Task: estimate the r2SCAN result for Cs$_2$KOsO$_6$ (Fmm2).
Answer: volume 18.7 Å³ per atom